Computed values

tetragonal HfNb2Au (P4mm) was studied in r2SCAN (remark: metallic, and in good metals electrons carry most of the heat), where its K/G equals 3.34, its vl equals 4.24 km s⁻¹, its transverse speed of sound equals 1.96 km s⁻¹, its mean acoustic wave velocity equals 2.21 km s⁻¹, its Debye temperature θD equals 248 K and its glass limit of κ_lat equals 0.65 W/m-K.
Mn2AuGa (P4/mmm) was studied in r2SCAN, where its d ln μ/d ln V of the magnetic moment μ equals 0.50 and its bulk modulus under hydrostatic loading equals 106 GPa.
TiTa2W3 (P4/mmm) was studied in r2SCAN, where its hyperbolic bandwidth equals 0.00 eV and its mean ε2 over 800–2500 nm (interband only, no Drude term) equals 23.
tetragonal Ti2FePt2CuAl2 (P-4m2) was studied in r2SCAN, where its maximum ρλ over the transport axes equals 18.6 ×10⁻¹⁶ Ω m².
Within r2SCAN, hexagonal MnRuAs (P-62m) is found to have an interband part of Im ε(ω) at a photon energy of 3 eV of 20 and an interband part of Im ε(ω) at a photon energy of 5 eV of 8.6.
monoclinic C7H7CuINO2 (P2_1/c) was studied in r2SCAN+rVV10, where its compression modulus equals 15 GPa.
Within r2SCAN shifted to the HSE06 gap, orthorhombic K2ZnSi (Cmcm) is found to have a theoretical absorption threshold measured from the band-gap energy of 0.35 eV, an E_onset (direct absorption, α = 10/μm) of 2.03 eV, a direct-transition absorption coefficient α(589 nm) of 17 per μm and an ideal solar cell efficiency η (thickness L = 0.5 μm, direct absorption) of 18.0 %.
1H-CaAlSi was studied in r2SCAN, where its bare conduction-electron plasma energy Ep equals 4.34 eV, its lowest principal unscreened plasma frequency equals 3.56 eV, its first (lowest) plasmon energy equals 0.96 eV, its interband threshold energy Eib equals 0.96 eV, its extent of the optically clear region above the plasmon energy equals 0.00 eV and its solar absorptance of an opaque sample equals 55 %.
orthorhombic Ag6Au5Zn (Immm) was studied in r2SCAN, where its theoretical Eg^SOC equals 0.00 eV.
Within r2SCAN, monoclinic La2IrAu (P2_1/m) is found to have a volume per atom of 26.1 Å3/atom.
Within r2SCAN+rVV10, triclinic C12H14I6N2 (P-1) is found to have an elastic constant C45 of -0.4 GPa, an elastic constant C46 of -0.8 GPa and an elastic constant C56 of 2.9 GPa.
Within r2SCAN, hexagonal Mg3PdGa3Si2 (P-62m) is found to have an average QTAIM atomic volume of Mg of 6.2 Å3, an average QTAIM atomic volume of Pd of 24.2 Å3, an average QTAIM atomic volume of Ga of 17.9 Å3 and an average QTAIM atomic volume of Si of 28.5 Å3.
Within r2SCAN, Cu2CdGeS4 (I-42m) is found to have an ab-plane effective electron mass of 0.17 m_0 and an electron effective mass along the c axis of 0.15 m_0.
orthorhombic Ba4P (Fdd2) was studied in r2SCAN+rVV10, where its maximum ρλ over the transport axes equals 333 ×10⁻¹⁶ Ω m² and its spin polarization P of the electric current equals 21 %.
hexagonal Y2MnIr3 (P6_3/mmc) was studied in r2SCAN, where its magnetic moment per atom equals 0.00 μB per atom.
Within r2SCAN, tetragonal Rh2PdPt3 (P4/mmm) is found to have a modulus of elasticity in shear of 94.8 GPa, an E of 252 GPa, a Poisson's ratio of 0.33, a crystallographic density Dx of 16.8 g cm⁻³, a bulk modulus under hydrostatic loading of 246 GPa and a universal elastic anisotropy (AU) of 0.31.